CaFeC2 (Amm2)
functional: DFT-r2SCAN
shear modulus G: 73 GPa
elastic modulus (E): 179 GPa

monoclinic K6PbMgSc4S12 (#10)
functional: DFT-HSE06
ρ: 3.05 g/cc

monoclinic BeGa2Te2 (#8)
functional: r2SCAN+rVV10
volume: 25 Å³/atom

rock salt hafnium carbide (#225)
functional: DFT-r2SCAN
shear modulus G: 195 GPa
elastic modulus (E): 463 GPa
expt.: shear modulus 193 GPa (B1 NaCl), Young's modulus 480 GPa (ceramic)

tetragonal Nb4V3Mn11(112) surface (#123)
functional: DFT-r2SCAN
surface energy σ: 2.1 J/m2

rhombohedral LiBa4LaIr2O12 (#166)
functional: DFT-r2SCAN
reaction energy for O2 evolution: 3.65 eV per molecule
first-step weight loss due to O2 release: 2.8 %

orthorhombic GeTaS4 (#44)
functional: r2SCAN+rVV10
maximum local magnetic moment: 0.30 Bohr magnetons
magnetisation μ_0M: 0.00 T
magnitude of the spin polarisation of the Fermi-level density of states: 1 %
min(E_non-FM) − E_FM: -31 meV per magnetic atom

Y3AlN4 (I4/mmm)
functional: DFT-r2SCAN
formation enthalpy: -1.6 eV atom⁻¹

tetragonal Fe2GeO5 (#141)
functional: DFT-r2SCAN
formation enthalpy: -1.6 eV atom⁻¹

MnTiTe2 (Pbcn)
functional: r2SCAN+rVV10
ρ: 6.28 g/cc
decomposition energy (negative if stable): 33 meV/atom
cohesive energy (E_coh): 4.01 eV atom⁻¹
electronic DOS g(E_F): 0.07 per eV per atom

triclinic BiRuO5 (#2)
functional: r2SCAN+rVV10
calculated VBM–CBM gap: 0.0 eV

orthorhombic MnCuGa (#74)
functional: DFT-r2SCAN
maximum local magnetic moment: 4.01 Bohr magnetons
magnetisation μ_0M: 0.00 T
magnitude of the spin polarisation of the Fermi-level density of states: 0.00 %
min(E_non-FM) − E_FM: -103 meV per magnetic atom